r2SCAN+rVV10 run on V3O7 (space group Cc) finished: bulk modulus = 150 GPa
G0W0 with spin-orbit coupling run on NaLa(O2)2 (space group I41/amd) finished: calculated band gap Eg = 6.0 eV
DFT-r2SCAN run on Ta5NbC6 (space group C2/m) finished: net spin moment = 0.0 Bohr magnetons per atom
DFT-r2SCAN run on BaLa2O4 (space group Fd-3m) finished: density = 5.51 g/cm3, E_hull (compound itself excluded from the hull) = 22 meV per atom, E_coh = 6.44 eV atom⁻¹
DFT-r2SCAN run on Sc₅Pt₂In₄ (space group Pbam), (210) facet finished: work function φ = 3.9 eV
DFT-HSE06 run on AlSiCN (space group P3m1) finished: calculated smallest direct gap = 5.39 eV
r2SCAN+rVV10 run on Ba₇Bi₂Te₄ (space group P1) finished: bulk modulus = 29 GPa
DFT-r2SCAN run on Nb₂₀Co₃Pt₆Al (space group Pm) finished: ΔEf = -0.4 eV atom⁻¹
DFT-r2SCAN run on LiCu₄O₅ (space group I4/m), spin-paired calculation finished: calculated band gap Eg = 0.0 eV
r2SCAN+rVV10 run on Bi₂AuTe₅ (space group R3̄m) finished: bulk modulus = 49 GPa
DFT-r2SCAN run on Sc₄Pt₃Sn (space group P4/mmm) finished: density = 9.73 g/cm3, E_hull (compound itself excluded from the hull) = 87 meV per atom, E_coh = 5.65 eV atom⁻¹, electronic DOS g(EF) = 0.52 per eV per atom
DFT-r2SCAN run on Hf₃AsN₃ (space group P3̄1m), (0001) facet finished: surface energy = 1.0 J/m2